Fe6BSiGe (P-6) was studied in PBEsol+DMFT, where its maximum long-time d-shell magnetic moment in the paramagnetic phase equals 1.617 μ_B and its largest instantaneous d-electron local moment equals 2.191 μ_B.
Within PET-MAD-S 1.6 (machine-learned potential), VTaAl6 (P4/mmm) (remark: without LO-TO splitting) is found to have a highest optical phonon frequency at Γ of 384 cm^-1.
Within DFT (PBEsol), HfCoP (P-62m) (on the lattice of NbCoP) (remark: doubtful) is found to have a ρ(300 K) of 91.7 uOhm cm.
rutile-type iridium(IV) oxide (uniaxial ε_[100] = +2%, ε_⊥ = 0) was studied in DFT (r2SCAN), where its electron-phonon mass enhancement parameter λ equals 0.171 and its mean free path of electrons at 300 K equals 14.40 nm.